gas-phase ion-pair formation e⁻ + Ta(CH2Ph)Cl4 → TaCl4⁻ + CH2Ph⁺ + e⁻ by PBE0-D3(BJ)//ωB97X-D3(BJ) (remark: not checked against measurements; a ground state's spin is unsure) -> thermochemical threshold energy at 0 K 7.47 eV
the gas-phase dissociation C2F5I → CF2ICF2 + F, parent molecule: pentafluoroiodoethane by r2SCAN-D4//ωB97X-D3(BJ) (remark: not checked against measurements) -> bond dissociation energy at 0 K 5.05 eV
B + Ga system (two neutral atoms in free space), lowest-energy electronic solution found, vs. two non-interacting atoms by scalar-relativistic Hartree-Fock (remark: not checked against measurements) -> interaction energy (1.4 Å apart) 4.910 eV, interaction energy (1.5 Å apart) 2.493 eV, interaction energy (1.6 Å apart) 0.924 eV, interaction energy (1.8 Å apart) -0.585 eV
diamond cubic silicon, Cr-Al pair (Crᵢ–Al(Si)), charge +1, spin 2, about Cs symmetry, nucleus: Si with 3 Si at 2.34 to 2.39 Å, 1 Al at 2.47 Å and 1 Cr at 2.75 Å, 2.75 Å from the atom with the most spin by HSE -> net spin on the atom (in its Voronoi cell) 0.053 electrons, net s spin on the atom (in its PAW sphere) 0.002 electrons, net p spin on the atom (in its PAW sphere) 0.011 electrons, net d spin on the atom (in its PAW sphere) 0.003 electrons